Calculated properties

When a gain peak (mostly the antisymmetric C-H stretch of CH3 bonded to Si) in the infrared difference spectrum (after less before, reacting groups only, field normal to the surface, 20 cm-1 line width) of the step Si-H* + SiMe3(NMe2) → Si-SiMe3* + HNMe2 on (110) face of silicon with one hydrogen atom chemisorbed on each outermost atom (1.3 nm² cell) is calculated with r²SCAN+rVV10 (remark: the product may have lower forms), the band position (harmonic approximation) is 3094 cm^-1.

We ran r²SCAN+rVV10 on the band of the symmetric N-H stretch of weakly hydrogen-bonded NH2 bonded to Si (9 modes per cell) on NH2/NH-terminated β-Si3N4(0001) (6.0 NH2 nm⁻², 6.0 NH nm⁻²) (1.5 nm² cell) (remark: such values missed their lab check in r2SCAN+rVV10) and found that its intensity-weighted mean harmonic frequency is 3499 cm^-1 and its harmonic wavenumber with deuterium substituted for hydrogen is 2529 cm^-1.